According to rev-vdW-DF2, the formation of MoF3* and N* from MoNF3* on the Mo/N-terminated β-Mo2N(001) slab has a length of the breaking Mo-N bond in the transition state of 2.76 angstrom, a magnitude of the imaginary vibrational wavenumber at the saddle point, slab kept rigid of 76 cm⁻¹, a net adsorbate charge at the transition state from Bader analysis of -1.65 e and a ZPE(TS) − ZPE(reactant state) of -0.06 eV.